* CSi7 (space group Pm): DFT (PBE) ⟨d⟩ from the C site to its 4 NNs 2.029 Å
* CO4Sn (space group C2/m, no. 12): DFT (PBEsol) ⟨d⟩ from the C site to its 4 NNs 1.386 Å
* CSi (space group Cm, no. 8): DFT (PBEsol) ⟨d⟩ from the C site to its 4 NNs 1.758 Å
* CGe3 (space group C2/m, no. 12): DFT (PBE) ⟨d⟩ from the C site to its 4 NNs 1.947 Å
* CSiSn2 (space group P21/m, no. 11): r2SCAN meta-GGA ⟨d⟩ from the C site to its 4 NNs 2.169 Å
* CO8Si2Sn (space group C2, no. 5): r2SCAN meta-GGA ⟨d⟩ from the C site to its 4 NNs 1.387 Å